First-principles data

Task: estimate the DFT-LDA result for a neutral Zr vacancy in ZrSnPtS6 (space group Cm) (36-atom cell, from the pure elements) (remark: doubtful: it includes the strain energy of another functional's geometry).
Answer: formation energy E_f 7.88 eV

Task: estimate the GGA-PBEsol result for the (100) surface of BeZn3S4 (space group I-42m) (5.2 Å film).
Answer: computed bandgap energy 0.94 eV

Q: What does PET-OMat-S (machine-learned potential) give for a substitutional Ir impurity at the Ga site in L12 Fe3Ga (sublattice concentration 1/8)?
A: The energy of substitution is 0.76 eV.

Q: What does MS0 give for a neutral vacancy on the Se sublattice in Sn3As2Se6 (space group P-3, trigonal) (calculated in a cell of 33 atoms)?
A: The computed widest band gap in the vicinity of the Fermi level is 0.933 eV and the computed HOMO-LUMO gap is 0.933 eV.